Computed values

Within ωB97M-V//r²SCAN+rVV10, Si₂H₆ adsorbed on hydroxylated α-quartz SiO₂(0001) with 9.7 geminal OH groups per nm² (intact molecule, surface coverage 0.70 nm^-2) (remark: the same calculation in r2SCAN+rVV10 missed its lab check) is found to have an adsorption energy (negative if bound) of -0.36 eV.